compound	space group	theory	theoretical widest gap near the Fermi level [eV]	theoretical gap between filled and empty levels [eV]	observed
AlN	P4$_2$/mnm	r2SCAN0	6.331	6.331	AlN (hexagonal, P63mc): band gap 6.0 eV